Ba3Si2GeO9 in R-3m; PBEsol; hole mass (harmonic mean over directions) 1.580 m_e; shear modulus (Hill average) 86.04 GPa; Young's modulus (Hill average) 213.8 GPa; elastic constant C11 260.7 GPa; elastic constant C12 90.01 GPa; elastic constant C13 43.65 GPa
Pb3Sn3TeSe5 in Cm; PBEsol; density 7.388 g/cm³; mean distance to the nearest neighbour 2.993 Å; lattice constant a 42.81 Å; lattice constant b 4.301 Å; lattice constant c 7.437 Å; β of the conventional cell 99.95 °
scandium indium aluminum nitride (Sc3In2Al3N8) in P3m1; PBEsol; elastic constant C13 118.4 GPa; elastic constant C33 225.3 GPa; elastic constant C44 54.01 GPa; Poisson's ratio (Hill average) 0.334
silicon-III, (110) surface, 4.7 Å film, hydrogen-capped; PBEsol; ionization potential 5.00 eV